Calculated properties

ordered Hf0.5Zr0.5S in Pmma, #51 by HSE06 => computed electronic band gap 0.00 eV
1T-NbS2 in P-3m1 by LDA => density of states N(E) averaged over approximately EF ± 0.2 eV 0.610 states/eV per atom, average Fermi velocity 4.426 10⁵ m/s
MnF3 in Pm-3m, #221, spins alternating (111) planes by vdW-DF-cx (remark: doubtful: it includes the strain energy of another functional's geometry) => total energy relative to the ferromagnetically initialized calculation 364.6 meV per Mn atom
VTa2HfO8 in C222, #21, at 12 GPa by LDA => magnetic moment 0.21 μB/atom
C4H6N2Se3 in P21/c, #14, on the lattice of C4H6N2S3 by rVV10 => electron band mass 1.93 m0
SnCr2MnO6 in R3, #146 by r2SCAN => magnetic moment 0.10 μB/atom
AlGa2As3 in Cmc21, #36 by r2SCAN => cell volume per atom 22.8 Å3/atom
CrV2Si6 in C222, #21, +3% biaxial strain in the (100) plane by r2SCAN => maximum first-shell bond length around silicon 2.715 Å, (100) out-of-plane strain -1.030 %
Sr3C in Cmme, #67, at 0.5 GPa by optB88-vdW => cell volume per atom 35.5 Å3/atom
AuIr3 in P4/mmm, #123 by LDA (remark: doubtful: it includes the strain energy of another functional's geometry) => relative energy E_rel (reference: I4/mmm structure) -152.7 meV per atom
PbHgSe2 in P-4m2, #115 by HSE06 => computed electronic band gap 1.16 eV
PtSe2 in R-3m by r2SCAN+D3(BJ) => bulk modulus 45 GPa